When a pair made of Cu in an interstitial position and Lu substituting for Hf (Cu_i–Lu_Hf) in monoclinic hafnium(IV) oxide (P2_1/c, monoclinic) (charge +1, spin 1/2, about C1 symmetry, nucleus: O with 1 Cu at 1.91 Å and 3 Hf at 2.13 to 2.19 Å, 1.91 Å from the atom with the most spin) is calculated with r2SCAN on HSE06 geometries, the ¹⁷O quadrupole coupling constant is -3.43 MHz and the local spin population from Voronoi analysis is 0.105 electrons.

We ran PBEsol (partly with r2SCAN force constants) + T-matrix and Boltzmann transport on Zn in an interstitial position (Zn_i) in c-boron nitride (charge q = 0, n_def = 1×10²⁰ cm⁻³) (remark: the same calculation in r2SCAN missed its lab check; from a small supercell, whose images affect the defect strongly) and found that its mean phonon-defect scattering rate τ⁻¹ at 3 THz from the force-constant perturbation VK alone is 3.8 ns⁻¹, its mean phonon-defect scattering rate τ⁻¹ at 4 THz from the force-constant perturbation VK alone is 22 ns⁻¹, its mean phonon-defect scattering rate τ⁻¹ at 6 THz from the force-constant perturbation VK alone is 380 ns⁻¹, its mean phonon-defect scattering rate τ⁻¹ at 8 THz from the force-constant perturbation VK alone is 110 ns⁻¹, its mean phonon-defect scattering rate τ⁻¹ at 12 THz from the force-constant perturbation VK alone is 200 ns⁻¹ and its mean phonon-defect scattering rate τ⁻¹ at 16 THz from the force-constant perturbation VK alone is 210 ns⁻¹.

We ran r2SCAN+rVV10//rev-vdW-DF2 on the surface reaction SiHF3_ads → SiF3_ads + H_ads on CoSi2(110), Co/Si termination (remark: not checked against measurements) and found that its ΔEr (each adsorbed species calculated separately) is -0.98 eV.

When an O atom (neighbours Ga at 1.83 Å (which has 4 O), Ga at 1.88 Å (5 O), In at 2.14 Å (5 O)) in In-Ga-Zn oxide (amorphous, 1:4:1 metal atomic ratio) (quenched structure 2, no defects, broadening of 1 eV, energy axis shifted so the ZnO peak matches experiment) is calculated with r2SCAN with a full core hole (remark: such values missed their lab check; a learned potential made the glass), the E_onset (O K-edge, σ = 0.25 Mb) is 532.28 eV, the O K-edge absorption centroid position in the 528–548 eV window is 538.80 eV, the location of the 1st of 5 maxima in the O K-edge absorption cross-section is 533.7 eV, the E_peak (O K-edge XAS, 2nd of 5 peaks) is 537.0 eV, the hν at O K-edge XAS peak 3 of 5 is 539.2 eV and the photon energy of the 4th of 5 absorption maxima at the oxygen K edge is 543.0 eV.

We ran LAK on r2SCAN geometries on MgZnO2 (Pmc2₁) containing 6.6×10²⁰ cm⁻³ Al dopants on Zn sites (Al occupancy of 3.12% of the Zn sites) (ordered-alloy model without spin-orbit coupling, periodic arrangement of neutral dopant atoms, undoped bulk r2SCAN cell dimensions) (remark: not checked against measurements) and found that its Fermi level referenced to the CBM in the charged, jellium-compensated undoped cell with as many conduction electrons is 0.741 eV.

When oxygen vacancy near the interface of silicon (001) with HfO2 (2.7 Å into the amorphous HfO2 from interface 1, the upper (001) face of Si against HfO2, total charge 0, reaction: the O vacancy + H2 → 2 H on its cations) is calculated with RPBE (remark: one path at one site in one model; the start was held apart, and is no minimum; the H2 is bound to the site; not checked against measurements), the initial-state energy relative to the isolated neutral site and gas-phase H2 is 0.94 eV.

We ran HSE06 on a pair made of Mn substituting for Ga and Ge substituting for Ga (MnGa–GeGa) in hexagonal gallium mononitride (charge +1, spin 2, about C1 symmetry, nucleus: Ga with 4 N at 1.93 to 1.95 Å, 3.21 Å from the atom with the most spin) (remark: the isotropic part lacks core polarization) and found that its smallest-magnitude principal value of the ⁶⁹Ga hyperfine tensor is 13.4 MHz, its gallium-69 hyperfine parameter along the principal axis of second-strongest coupling is 14.3 MHz and its ⁶⁹Ga principal hyperfine coupling constant (largest in magnitude) is 16.9 MHz.

When an extra Ni atom in porous organosilicate glass (SiCOH) with two methyl groups to three Si (Fermi level at mid-gap) is calculated with PBEsol on r2SCAN geometries (remark: not checked against measurements; the glass is a bond-switching model; a higher charge may be more stable), the thermodynamically stable charge state is 0.00 e.

We ran harmonic transition-state theory on r2SCAN+rVV10//rev-vdW-DF2 on the reaction Ti(CH3NCH2)(N(CH3)2)* → Ti(N(CH3)2)* + CH3NCH2* on Si/Ti-terminated Ti5Si3(0001) (remark: the same calculation in rev-vdW-DF2 missed its lab check on barriers; run without spin, with rev-vdW-DF2's change with spin added; the program warned about an electronic state) and found that its log₁₀ of the forward rate constant kf (s⁻¹) at 200 °C is 4.2, its log₁₀ of the forward rate constant kf (s⁻¹) at 300 °C is 5.8, its log₁₀ of the forward rate constant kf (s⁻¹) at 400 °C is 6.9 and its 300 °C reverse rate constant per site at unit coverages, log10(k/s⁻¹) is 9.5.

When migration of the Li interstitial in hexagonal NbSi2 (niobium disilicide) (P6_222, hexagonal) is calculated with r²SCAN, the Bader charge on Li in the most stable configuration is 0.75 e, the local magnetic moment on Li in the most stable configuration is 0 μ_B, the ΔV_rel (ground state) is 9.7 Å³, the d_min(Li-Si) in the lowest-energy configuration is 2.09 Å and the d_min(Li-Nb) in the lowest-energy configuration is 2.63 Å.

We ran r²SCAN on an In atom (neighbours O at 2.00, 2.03, 2.04 and 2.16 Å; nearest metal Ga at 3.07 Å; 2.23 Å from the defect) at an O vacancy (charge +2; the missing O was bonded to 4 In; nearest metals In at 2.2 Å, In at 2.5 Å, In at 2.6 Å, In at 2.7 Å and In at 3.1 Å) in In-Ga-Zn oxide (amorphous, 3:1:1 metal atomic ratio) (remark: not checked against measurements; a learned potential made the glass; without the cell's charged background, about 0.2 eV higher per unit of positive charge; with the core hole its sign may differ) and found that its In 1s binding energy shift in the initial-state approximation, relative to the In mean in the pristine film is 0.69 eV and its ΔEB(In 1s, initial state) with respect to the same site in the defect-free cell is 0.80 eV.

When a bilayer of PtSSe (Se-Pt-S from the bottom) on H-MoTe2 midway between AbA BcA and AbA CaB stacking (site order bottom to top, uppercase = anion, coherently strained layers) is calculated with optB86b-vdW (remark: not checked against measurements), the potential step (top vacuum minus bottom vacuum) is -861.3 mV.